DFT results

We ran PBEsol on NaS2F2 [No. 12] and found that its density of states within about 0.2 eV of the Fermi level is 0.082 states/eV per atom, its shear modulus (Hill average) is 15.87 GPa, its Young's modulus (Hill average) is 40.23 GPa, its Poisson's ratio (Hill average) is 0.268, its longitudinal speed of sound in a polycrystal is 4.438 km/s and its transverse speed of sound in a polycrystal is 2.500 km/s.